Calculated properties

[DFT-r2SCAN] KSnS2 [C2/m] (remark: the magnetic order is undecided): maximum on-site magnetic moment = 0.09 Bohr magnetons, magnetization = 0.03 T, absolute value of the spin polarization at E_F = 61 %, E(lowest non-FM order) − E(FM) = 1 meV per magnetic atom
[DFT-r2SCAN] Sc5MoS9 [#146]: net magnetic moment μ = 0.00 Bohr magnetons per atom
[DFT-HSE06] Li7AsF4 [#139]: enthalpy of formation = -2.22 eV per atom
[DFT-PBE] Cs2LiNbS4 [#70]: density ρ = 3.01 g/cm^3, decomposition energy ΔE_d (compound minus competing phases) = -135 meV atom⁻¹, cohesive energy = 4.08 eV per atom
[r²SCAN+U] CoTiAs2O6 [#163]: maximum on-site magnetic moment = 2.60 Bohr magnetons, magnetization = 0.00 T, E(lowest non-FM order) − E(FM) = -2 meV per magnetic atom
[DFT-r2SCAN] WOs2Si2 [#164]: net magnetic moment μ = 0.00 Bohr magnetons per atom
[DD-r²SCANH with spin-orbit coupling] KTeO2F [#8]: DD-r²SCANH direct–fundamental gap difference E_g,dir − E_g = 0.05 eV
[r²SCAN+rVV10] GdZnAlTe4 [#62]: enthalpy of formation = -0.82 eV per atom
[r²SCAN+rVV10] Gd2CICl [P3m1]: density ρ = 6.47 g/cm^3, cohesive energy = 5.25 eV per atom
[DFT-r2SCAN] MgSiO3 [#9]: net magnetic moment μ = 0.00 Bohr magnetons per atom
[r²SCAN+U] Sr3Co2FeO8 [#26]: enthalpy of formation = -2.12 eV per atom
[DFT-r2SCAN] KIrPtSb2 [#129]: enthalpy of formation = -0.39 eV per atom
[r²SCAN+rVV10] Ac2BiAs [#166]: cell volume per atom = 36.5 Å3/atom
[DFT-HSE06] LuAP (LuAlO3): calculated energy band gap = 7.76 eV
[DFT-r2SCAN] KRh2ZnP [#129]: net magnetic moment μ = 0.00 Bohr magnetons per atom
[G0W0 from r²SCAN (with r²SCAN's spin-orbit coupling added)] Hg3TeI [#12]: calculated smallest direct gap from G0W0 with spin-orbit coupling = 1.14 eV, smallest vertical gap minus band gap by single-shot GW including spin-orbit effects = 0.00 eV